Calculated properties

Formula, Functional, Remark, Result
Al0.8Be0.2O1.4/4H-SiC insulator-semiconductor interface, r2SCAN with hybrid band edges, a learned potential made the glass; this method failed a lab check: barrier for electrons, electron barrier 1.216 eV
P42/mnm TaO2(110) on Fm-3m MgS(100), r2SCAN+rVV10 with HSE06 band edges, this method failed a lab check: a barrier's change between two metals on one substrate, electron barrier 1.16 eV; hole barrier 2.67 eV
W5Si3(100)/BaHI(001) interface, r2SCAN+rVV10 with HSE06 band edges, this method failed a lab check: a barrier's change between two metals on one substrate, electron barrier 1.43 eV; hole barrier 2.07 eV
Ru(10-10)/CuFeO2(11-20) interface, r2SCAN+rVV10 with HSE06 band edges, this method failed a lab check: a barrier's change between two metals on one substrate, electron barrier 0.68 eV; hole barrier 1.04 eV
V3Sb(100)/tetragonal ZrO2(001) interface, r2SCAN+rVV10 with HSE06 band edges, this method failed a lab check: a barrier's change between two metals on one substrate, electron barrier 1.32 eV; hole barrier 4.37 eV
Au(111) deposited on BP(110), r2SCAN+rVV10 with HSE06 band edges, -, electron barrier 1.24 eV
Bi(0001) deposited on LaOBr(001), r2SCAN+rVV10 with HSE06 band edges, -, electron barrier 1.79 eV
Pm-3m HoMg(100) on Pnma Sb2Se3(100), r2SCAN+rVV10 with HSE06 band edges, this method failed a lab check: a barrier's change between two metals on one substrate; 4f levels left out, electron barrier 0.45 eV; hole barrier 0.89 eV